DFT results

At the rev-vdW-DF2 level, the CFCO/Ru(0001) adsorption system (remark: this method missed its lab check) shows a ΔE_form (ref. H2O(g), CH4(g), HF(g), H2(g)) of 3.06 eV.